DFT results

compound	space group	functional	remark	BeZn₃Te₄–BeZn₃S₄ mixing energy (I4̄2m endmembers as reference) [meV/atom]
BeZn₃Te₂S₂	C2	MN15	doubtful: it includes the strain energy of another functional's geometry	38.44